Calculated properties

When the v<sub>Si</sub>-S<sub>C</sub> associate in 4H-silicon carbide (space group P6<sub>3</sub>mc) (4H polytype, charge 0, spin 1, on the hexagonal site of C and the hexagonal site of Si, about Cs symmetry, nucleus: C with 3 Si at 1.83 Å, with the most spin, mean of 2 alike) is calculated with HSE06 hybrid DFT, the isotropic ¹³C hyperfine coupling constant is 55.9 MHz, the b(¹³C) (where A∥ = a + 2b) is 24.8 MHz, the ∫(ρ↑ − ρ↓) dV over the atom's Voronoi cell is 0.564 electrons, the spin-up minus spin-down s occupation in the atom's PAW sphere is 0.025 electrons and the PAW-sphere p spin population of the atom is 0.284 electrons.